{"compound": "AsLi2Na", "space_group": "R3m", "method": "MACE-MPA-0 (machine-learned potential)", "volume [Å^3/atom]": 22}
{"compound": "Cs2Pt3Se4", "space_group": "Fmmm", "method": "rev-vdW-DF2", "volume [Å^3/atom]": 30}
{"compound": "ordered AuGaS1.5Se0.5", "space_group": "P3m1", "system": "at a pressure of 3 GPa", "method": "optPBE-vdW", "volume [Å^3/atom]": 23}
{"compound": "BiCa3Ga6Sb2", "space_group": "C2/m", "method": "HISS", "volume [Å^3/atom]": 24}